{"compound": "amorphous SiO2 with 4.1 OH per nm²", "system": "reaction [CH3O3S]* + HfCp(NMe2)3 → NMe2* + [CH3O3S]Hf(C5H5)(NMe2)2 (HfCp(NMe2)3 = (cyclopentadienyl)tris(dimethylamido)hafnium) at a full inhibitor layer of methanesulfonic acid (bound by MeSO3H + OH* → CH3SO3* + H2O; 3.4 per nm²), 1.45 nm² cell, gas at 10 Pa", "method": "transition-state theory on rev-vdW-DF2//r2SCAN+rVV10", "remark": "not checked against measurements; an unconfirmed saddle; one patch of a glass that a learned potential made; the slab has a lower form; with estimated vibrations", "Arrhenius activation energy referenced to the adsorbed state at 250 °C [eV]": 1.54, "log k (base 10, k in s⁻¹) for the surface reaction from the adsorbed state at 250 °C": -4.6, "decadic logarithm of the reverse reaction rate constant, k in s⁻¹, at 250 °C": -6.3, "log10 γ (γ = reaction probability per collision) at 250 °C": -18.3}